DFT results

OH-terminated amorphous SiO2 (4.1 OH nm⁻²), C atom (in C3H8ClOSi; bonded to 2 H, C and Si) of the adsorbed product of the step O-Si(nPr)Cl2* + H2O → O-Si(nPr)Cl(OH)* + HCl (earlier: Si(nPr)Cl3 binds at O-H and loses Cl as HCl), 0.69 nm⁻² coverage
functional: r²SCAN ΔSCF on r²SCAN+rVV10 geometries
remark: its lab check passed, but had no case like this; one small patch, and a learned potential made the glass; the surface is metastable, as it has a lower form; the product may have lower forms
C 1s binding energy (referenced to the vacuum level of the adsorbate-free surface, calibrated to one measured line): 289.98 eV